Calculated properties

alpha-alumina, Ge_{Al}–V_{Al} pair, charge 0, spin 1, about C1 symmetry, nucleus: Al with 6 O at 1.79 to 2.04 Å, 1.94 Å from the atom with the most spin, mean of 2 alike by HSE06 (remark: the ground state is unsure) → ²⁷Al CQ -2.81 MHz, asymmetry parameter of the electric-field-gradient (EFG) tensor 0.88, ∫(ρ↑ − ρ↓) dV over the atom's Voronoi cell -0.006 electrons, site-projected net spin of s character (PAW sphere) -0.002 electrons, p-orbital spin population in the atom's PAW sphere -0.003 electrons, d-orbital spin population in the atom's PAW sphere -0.001 electrons
aluminum nitride, H_{i}–H_{i} pair, charge -1, spin 1/2, about C3v symmetry, nucleus: Al with 4 N at 1.87 to 1.90 Å, 3.67 Å from the atom with the most spin, mean of 3 alike by DD-PBE0 on HSE06 geometries (remark: this charge is never the stable one) → ²⁷Al CQ -1.31 MHz, ∫(ρ↑ − ρ↓) dV over the atom's Voronoi cell 0.003 electrons